Simulation summary

intermediate formed when WH(O)₂Cl undergoes gas-phase ligand exchange with AlH₃ to yield WH₂(O)₂ and AlH₂Cl, spin singlet, W-Cl retained and W-H formed, other reacting bonds absent | ωB97X-D3(BJ) | Al-Cl distance (bond that the reaction forms) 4.94 Å | Al-Cl Mayer bond order (bond that the reaction forms) 0.00
TS for the homogeneous vapor-phase exchange of ligands that converts GeCl₂(CH₃)₂ and Al(CH₃)₃ into GeCl(CH₃)₃ and Al(CH₃)₂Cl, S = 0 pathway | ωB97X-D3(BJ) | Al-Cl distance (forming bond) 2.33 Å | Al-Cl Mayer bond order (forming bond) 0.55
reactant complex of the gas-phase ligand exchange RhCl3 + Al(N(CH3)2)3 → Rh(N(CH3)2)Cl2 + Al(N(CH3)2)2Cl, spin-zero state | ωB97X-D3(BJ) | Al-Cl distance (bond that the reaction forms) 4.02 Å | Al-Cl Mayer bond order (bond that the reaction forms) 0.00
TS for the homogeneous vapor-phase exchange of ligands that converts WO₂Cl₂ and AlH(CH₃)₂ into WH(O)₂Cl and Al(CH₃)₂Cl, step 2 of 2 on the singlet surface | ωB97X-D3(BJ) | Al-Cl distance (bond that the reaction forms) 2.23 Å | Al-Cl Mayer bond order (bond that the reaction forms) 0.76